Al3Sc [Pm-3m], Cu on Al's site by DFT (r2SCAN) (remark: not checked against measurements) => Cu impurity formation energy, referenced to bulk Cu and bulk Al 0.08 eV
titanium disilicide (TiSi<sub>2</sub>) [Fddd], S in an interstitial position (S<sub>i</sub>), most stable configuration, S on the site of a displaced Si atom, 5 Ti and 4 Si neighboring S, host Si left off lattice positions by DFT (r2SCAN) => minimum S-Ti distance 2.50 angstrom, minimum S-Si distance 2.62 angstrom, off-centre distance of sulfur from the closest ideal silicon site (vacated) 0.05 angstrom